DFT results

Compound  System  Functional  Zero-point energy correction [eV]
gaseous GaMe3(OH2)  name: aquatrimethylgallium  ωB97X-D3(BJ)  3.578